DFT results

Calculations on triclinic AgAuCd2Ga2Te6 [#1] with HSE yield an energy of mixing from AgCdGaTe3 and AuCdGaTe3 in the Cm structure of -0.761 meV/atom.